N2H8TiP4O13 (P-1)
functional: r2SCAN with spin–orbit coupling
r2SCAN gap with the coupling: 3.46 eV

Mg23Pr6C (Fm-3m)
functional: r2SCAN meta-GGA
absorption of a small sphere in water (400 to 700 nm): 13 μm²/μm³
absorption of a small sphere in water (700 to 1350 nm): 4.0 μm²/μm³